Computed values

DFT-HSE06 predicts that HfCo3 (Pm-3m) (remark: doubtful: the run may have ended in a false, metastable or unconverged electronic or spin state) has a net magnetic moment μ of 0.77 μB per atom. When HfCo3 (C15, Fd-3m) is measured, the saturation moment per atom is 0.09 μB.